First-principles data

formula; symmetry; system; functional; DOS within ~0.2 eV of E_F [states/eV per atom]
Ti2Co3Ge; P63/mmc; (10-10) surface, 8.3 Å film; DFT (PBEsol); 1.213